Computed values

When a native N interstitial in BN (F-43m) (charge 0, spin 1/2, about D2 symmetry, nucleus: B with 4 N at 1.54 to 1.58 Å, 2.5 Å from the atom with the most spin, mean of 4 alike) is calculated with HSE06 hybrid DFT (remark: in a test radical the isotropic part was over 25% off the all-electron value), the principal ¹¹B hyperfine value (smallest in size) is -0.22 MHz, the principal ¹¹B hyperfine value (middle in size) is -0.54 MHz, the principal ¹¹B hyperfine value (largest in size) is 2.38 MHz and the core-polarization part of the isotropic ¹¹B hyperfine coupling is 0.08 MHz.